[PW91] ordered PbZr0.5Ti0.5O3 (space group R3m, rhombohedral) (remark: doubtful: it includes the strain energy of another functional's geometry): energy relative to the I4mm structure = 1.21 meV/atom